crystal, case, theory, remark, "E_f/atom, referenced to the bulk metal [eV]"
a 6-atom Pd cluster on Ir(111), "lowest form found, unreacted with the surface", r2SCAN+rVV10, "this method missed its lab check; a larger cell may hold a lower, longer shape; this method wrongly makes the bulk metal magnetic", 0.12
3-atom Co cluster on the clean buckled-dimer Ge(100)-p(2×2) surface, "lowest form found, including any reaction with the surface", DFT (PBEsol), "the same calculation in r2SCAN+rVV10 missed its lab check; an atom lies within the surface; it reacts with the surface, and a lower structure may well be missing", 0.13